DFT results

wurtzite BeTe | r2SCAN with spin-orbit coupling | split-off energy of the valence edge in r2SCAN 0.943 eV | spin splitting at the valence edge in r2SCAN 0.000 meV | linear coefficient of the valence edge's spin splitting in r2SCAN 0.00 eV Å | share of Rashba's pattern in the valence edge's spins in r2SCAN 0.00 % | spin splitting at the conduction edge in r2SCAN 0.000 meV